First-principles data

Task: estimate the rev-vdW-DF2 result for cyclo[C(CH2CH)CH(O)CHCHCHCH]_ads → cyclo[C(CHCH)CH(O)CHCHCHCH]_ads + H_ads at the ruthenium (10-11) surface (remark: not checked against measurements).
Answer: energy of reaction with all species adsorbed separately -0.60 eV

Task: estimate the PBEsol on r2SCAN geometries result for Pd diffusing by the vacancy mechanism in tetragonal CuAl2 [I4/mcm, no. 140] (on the Al sublattice, in a pair with one Al vacancy) (remark: not checked against measurements; activation energies built on it missed their lab check).
Answer: migration energy along [001] 0.87 eV, upper-bound activation energy for migration in three dimensions 0.91 eV and energy of the highest solute–vacancy exchange transition state above the lowest-energy solute–vacancy pair 0.87 eV

Q: What does r2SCAN with a full core hole give for an O atom (neighbours Ga at 1.90 Å (which has 4 O), Ga at 2.06 Å (5 O), In at 2.17 Å (5 O), In at 2.27 Å (5 O); 3.26 Å from the defect) at an O vacancy (charge +2; the missing O was bonded to 1 In, 1 Ga and 2 Zn; nearest metals Zn at 2.1 Å, Zn at 2.2 Å, Ga at 2.2 Å, In at 2.3 Å and Ga at 2.9 Å) in a-InGaZnO4 cooled at a rate of 3 × 10¹² K/s (spectrum broadened by 1 eV, photon energies calibrated using the experimental ZnO peak) (remark: not checked against measurements; a learned potential made the glass)?
A: The O K-edge absorption intensity at the top of peak 1 of 3 (as a cross section) is 1.08 Mb, the σ_peak (O K-edge, 2nd of 3 peaks) is 0.93 Mb and the absolute height of the 3rd of 3 oxygen K-edge absorption peaks is 0.44 Mb.

Q: What does DLPNO-CCSD(T)/CBS//B3LYP-D4 plus ωB97M-V/SMD solvation give for the reaction of F⁻(aq) with the low-k SiOCH model cluster Si(OSiH3)2(CH3)-OSiH3 that breaks the Si–O bond (associative attack at 1 molar etchant, with 3 more water molecules included explicitly) (remark: this method missed its lab check)?
A: The complexation free energy at 25 °C (reactant complex minus separated reactants) is 48.8 kJ/mol, the free energy of the Si–F bond-forming transition state TS1 relative to the isolated reactants at 25 °C is 64.1 kJ/mol, the ΔG(separated reactants → intermediate adduct) at 25 °C is 52.3 kJ/mol, the relative free energy of TS2 at 25 °C (Si-O cleavage, separated reactants taken as zero) is 87.4 kJ/mol and the relative Gibbs energy of the post-reaction complex (25 °C, separated reactants as zero) is 64.9 kJ/mol.